First-principles data

gas-phase reaction BiH2(NEtMe) → BiH + HNEtMe
functional: PBE0-D3(BJ)
magnitude of the transition state's imaginary frequency: 1391 cm-1
Bi-H distance in the transition state (breaking bond): 1.859 Å
Bi-N distance in the transition state (breaking bond): 2.295 Å
N-H distance in the transition state (forming bond): 1.563 Å

(101) surface of α-cristobalite SiO<sub>2</sub> with a single-silanol density of 4.9 nm⁻², O atom (in C13H17HfO; bonded to C and Hf; accepting 2 H bonds from O) of the adsorbed product of the step O-H* + Hf(MeCp)2Me(OMe) → O-Hf(MeCp)2(OMe)* + CH4, surface concentration Γ = 0.61 nm⁻²
functional: r2SCAN+rVV10
remark: the product may have lower forms
bond length O-C: 1.42 Å
bond length O-Hf: 2.04 Å
shortest hydrogen-bond length from H to its acceptor (accepted from O): 1.88 Å
height above the adsorbate-free surface's top heavy atom: 1.6 Å

wurtzite GaN (P63mc), Mo on Ga's site
functional: HSE06 hybrid DFT
emission width at 300 K (electron capture at charge +2): 0.56 eV

β-Si<sub>3</sub>N<sub>4</sub>(0001) surface with NH<sub>2</sub> and NH densities of 6.0 and 6.0 per nm², after 4.0 HF per nm² were adsorbed, lateral cell area of 1.50 nm²
functional: r2SCAN+rVV10
mean Bader charge before the modification (surface Si bonded to 1 F of the added atoms): 3.22 e
mean Bader charge after the modification (surface Si bonded to 1 F of the added atoms): 3.27 e
mean length of the intact back bonds to N before the modification (surface Si bonded to 1 F of the added atoms): 1.723 Å
mean length of the intact back bonds to N after the modification (surface Si bonded to 1 F of the added atoms): 1.708 Å